At the r²SCAN level, an extra Ir atom in hydrogenated amorphous silicon carbonitride (SiCN:H) with 21% H (charge +1, mean over cells' lowest sites) (remark: this method missed its lab check; the glass is a bond-switching model; the guest binds to a flaw of the glass in some cells) shows a nearest-neighbour distance from Ir of 1.58 Å.
At the r²SCAN level, a single interstitial Ir atom in a-GeSe2 (charge +2, mean over cells' lowest sites) (remark: this method missed its lab check; a learned potential made the glass; the guest binds to a flaw of the glass in some cells) shows a nearest-neighbour distance from Ir of 2.40 Å.